Computed values

Q: What does r2SCAN+rVV10 give for the band of the bend of OH bonded to Si (mixed with the motion of the slab's own bonds; Si-O stretch of OH bonded to Si; the lower in wavenumber of 2 such; 2 modes per cell) at the reacting site before the step O-HfCl3* + HCOOH → O-HfCl2(O2CH)* + HCl (earlier: HfCl4 binds at O-H and loses Cl as HCl) on alpha-cristobalite SiO₂ (101) surface carrying 4.9 × 10¹⁴ single silanols/cm² (1.6 nm² cell) (remark: not checked against measurements; less sure, as it couples to atoms that were held)?
A: The out-of-plane IR intensity per cell is 110 km/mol.

Q: What does PBEsol give for ZrO₂:(La,Ta) in the polar Pca2₁ phase, on 6.25% and 6.25% of cation sites respectively ((001) film at 0% biaxial strain, one quasi-random Zr28La2Ta2O64 cell, uniform polarization reversal through the tetragonal structure) (remark: not checked against measurements)?
A: The barrier height for polarization switching is 30.7 meV per formula unit, the ΔE between final and initial polarization states, E_final − E_initial, with dopants kept on their original sites is -6.4 meV per formula unit and the c-axis spontaneous polarization, half the polarization change on switching is 51.4 μC/cm².